Within r2SCAN+rVV10, Ag3I2Cl (Imm2, no. 44) is found to have a magnetization M of 0.00 μB/atom.

Within r2SCAN, LiSrCo4P4 (P4/mmm) (remark: the magnetic order is undecided) is found to have a magnetization M of 0.12 μB/atom.

Li16Sr6AgSi6 (Fm-3m, no. 225) was studied in r2SCAN, where its magnetization M equals 0.03 μB/atom.

NbPSe (Immm, no. 71) was studied in r2SCAN, where its magnetization M equals 0.00 μB/atom.

LuBiTe (P4/nmm, no. 129) was studied in rev-vdW-DF2, where its magnetization M equals 0.00 μB/atom.

Within r2SCAN, Cu2Ga2Te3Se (C2, no. 5) is found to have a magnetization M of 0.00 μB/atom.

magnesium hydroxide (Mg(OH)2) (P41212, no. 92) was studied in r2SCAN, where its magnetization M equals 0.00 μB/atom.

Within r2SCAN, Cd4Al6O12Se (I-43m, no. 217) is found to have a magnetization M of 0.00 μB/atom.

strontium disulfide (SrS2) (P4/mbm, no. 127) was studied in r2SCAN, where its magnetization M equals 0.00 μB/atom.

Within r2SCAN, SnGeSe3 (Cmc21) is found to have a magnetization M of 0.00 μB/atom.

Within r2SCAN, Th2BeAl2Ge (Imm2, no. 44) is found to have a magnetization M of 0.00 μB/atom.

SrPdS2 (Cmcm, no. 63) was studied in r2SCAN, where its magnetization M equals 0.00 μB/atom.

Within r2SCAN, Mn2BiSb (P-6m2, no. 187) is found to have a magnetization M of 1.93 μB/atom.

Within r2SCAN+D4, Bi2ZnO3Cl2 (Pnma, no. 62) is found to have a magnetization M of 0.00 μB/atom.

Within r2SCAN, LiDySiO4 (Pnma, no. 62) (remark: 4f moments left out) is found to have a magnetization M of 0.00 μB/atom.

CaRh2 (Fd-3m, no. 227) was studied in r2SCAN+rVV10, where its magnetization M equals 0.00 μB/atom.